Simulation summary

Calculations on molybdenum at the aluminum position (MoAl) in aluminium nitride (charge -1, spin 2, about C1 symmetry, nucleus: Al with 4 N at 1.82 to 1.91 Å, 3.11 Å from the atom with the most spin) with HSE06 (remark: the isotropic part lacks core polarization) yield an isotropic ²⁷Al HFCC of 6.03 MHz and a b(²⁷Al) = (A∥ − A_iso)/2 of -0.58 MHz. With r2SCAN on HSE06 geometries, we obtain for the yttrium–zinc complex (YAl–ZnAl) in sapphire (aluminum(III) oxide) (charge 0, spin 1/2, about C1 symmetry, nucleus: Al with 6 O at 1.82 to 1.98 Å, 1.98 Å from the atom with the most spin) (remark: the isotropic part lacks core polarization) an isotropic ²⁷Al HFCC of -11.8 MHz and a b(²⁷Al) = (A∥ − A_iso)/2 of 0.53 MHz.